First-principles data

Crystal  Symmetry  Case  Functional  Result
SiS2  Pnnm, No. 58  -  HSE  calculated E_g^dir 1.929 eV
intermetallic TiNb2Mn3  P4/mmm, No. 123  -1% uniaxial strain along [100]  GGA-PBEsol  lowest ω_opt(Γ) (< 0 if imaginary) 99.23 cm^-1
cesium rubidium potassium fluoride (CsRb2KF4)  Imm2, No. 44  -  PBE0  lowest ω_opt(Γ) (< 0 if imaginary) -48.54 cm^-1
barium lanthanum hydride (BaLaH5)  C2/c, No. 15  -  PET-MAD-S 1.6 (machine-learned potential)  mean atomic volume 15.9 Å³ per atom